{"compound": "bare Si(100) in the p(2×2) buckled-dimer reconstruction", "system": "C atom (bonded to H and 2 C, and to Si of the surface) of intact adsorbed CoCp(CO)2, adsorption density 0.85 nm⁻²", "method": "r2SCAN ΔSCF on r2SCAN+rVV10 geometries", "remark": "not checked against measurements; partly dissociated, with a bond stretched by over 18%", "initial-state part of the C 1s shift (relative to C bonded to H, 2 C and Co in gaseous CoCp(CO)2) [eV]": 0.43}
{"compound": "clean h-La2O3(0001) surface", "system": "C atom (bonded to 2 O and C, and to O and La of the surface) of intact adsorbed acetic acid, adsorption density 0.83 nm⁻²", "method": "r2SCAN ΔSCF on r2SCAN+rVV10 geometries", "remark": "not checked against measurements; at best metastable, as a reacted form is lower", "initial-state C 1s CLS vs. C with 2 O and one C as nearest neighbors in AcOH vapor [eV]": -0.04}
{"compound": "pristine cobalt (0001) substrate", "system": "C atom (bonded to 2 H and 2 C; one of 2 alike) of intact adsorbed butanal, adsorption density 1.19 nm⁻²", "method": "r2SCAN ΔSCF on r2SCAN+rVV10 geometries", "remark": "not checked against measurements", "initial-state part of the C 1s shift (relative to C bonded to 2 H and 2 C in gaseous butanal, a mean over 2 such atoms, after adding the adsorbate-free surface's work function) [eV]": 0.72}
{"compound": "TiN(111), with a full layer of NH in the places of the next N", "system": "C atom (in C6H18N3Ti; bonded to 3 H and C; one of 2 alike) of the adsorbed product of the step N-Ti(NEtMe)3* + NH3 → N-Ti(NH2)(NEtMe)2* + HNEtMe (earlier: Ti(NEtMe)4 binds at N-H and loses NEtMe as HNEtMe), coverage 1.08 per nm²", "method": "r2SCAN ΔSCF on r2SCAN+rVV10 geometries", "remark": "not checked against measurements; an idealized termination; the product may have lower forms", "initial-state part of the C 1s shift (relative to C bonded to 3 H and C in gaseous Ti(NEtMe)4, after adding the adsorbate-free surface's work function) [eV]": -0.71}
{"compound": "1 ML H(fcc)/Ru(0001)", "system": "C atom (in a molecule with no bond to the surface; bonded to H, 2 C and Hf; one of 5 alike) of intact adsorbed HfCp(NMe2)3, adsorption density 0.99 nm⁻²", "method": "r2SCAN ΔSCF on r2SCAN+rVV10 geometries", "remark": "not checked against measurements; at best metastable, as a reacted form is lower", "initial-state part of the C 1s shift (relative to C bonded to H, 2 C and Hf in gaseous HfCp(NMe2)3, after adding the adsorbate-free surface's work function) [eV]": 0.75}
{"compound": "pristine copper (111) substrate", "system": "C atom (in C10H14CuO4; bonded to 3 H and C; one of 4 alike) of the adsorbed product of the step Cu(acac)2 → Cu(acac)* + acac*, adsorption density 1.14 nm⁻²", "method": "r2SCAN ΔSCF on r2SCAN+rVV10 geometries", "remark": "not checked against measurements; the product may have lower forms", "C 1s binding-energy shift excluding final-state relaxation, with the pre-adsorption surface work function added (reference: C bonded to 4 H in gas-phase CH4) [eV]": 1.50}
{"compound": "α-cristobalite SiO2(101) with 4.9 Q³ silanols/nm²", "system": "C atom (in C4H12N2Sb; bonded to 3 H and N; one of 4 alike) of the adsorbed product of the step O-H* + Sb(NMe2)3 → O-Sb(NMe2)2* + HNMe2, adsorption density 0.61 nm⁻²", "method": "r2SCAN ΔSCF on r2SCAN+rVV10 geometries", "remark": "not checked against measurements; the product may have lower forms", "initial-state part of the C 1s shift (relative to C bonded to 3 H and N in gaseous Sb(NMe2)3) [eV]": 0.73}
{"compound": "half-monolayer (2×1) phase of O in triply coordinated sites on Mo(110)", "system": "C atom (bonded to 3 H and N; one of 2 alike) of intact adsorbed SiH3(NMe2), adsorption density 0.89 nm⁻²", "method": "r2SCAN ΔSCF on r2SCAN+rVV10 geometries", "remark": "not checked against measurements; at best metastable, as a reacted form is lower", "initial-state part of the C 1s shift (relative to C bonded to 3 H and N in gaseous SiH3(NMe2), after adding the adsorbate-free surface's work function) [eV]": 0.87}
{"compound": "Ir(111) slab with a p(2×2) array of O adatoms in threefold fcc positions (¼ monolayer)", "system": "C atom (bonded to O and Co; one of 4 alike) of intact adsorbed dicobalt hexacarbonyl tert-butylacetylene, adsorption density 0.98 nm⁻²", "method": "r2SCAN ΔSCF on r2SCAN+rVV10 geometries", "remark": "not checked against measurements; at best metastable, as a reacted form is lower", "initial-state part of the C 1s shift (relative to C bonded to O and Co in gaseous CCTBA, a mean over 6 such atoms, after adding the adsorbate-free surface's work function) [eV]": 1.02}
{"compound": "amorphous HfO2 surface at a coverage of 6.7 OH per nm²", "system": "C atom (bonded to 3 H and Si; one of 3 alike) of intact adsorbed SiMe3(OMe), adsorption density 0.84 nm⁻²", "method": "r2SCAN ΔSCF on r2SCAN+rVV10 geometries", "remark": "not checked against measurements; one small patch, and a learned potential made the glass", "initial-state part of the C 1s shift (relative to C bonded to 3 H and Si in gaseous SiMe3(OMe)) [eV]": 0.30}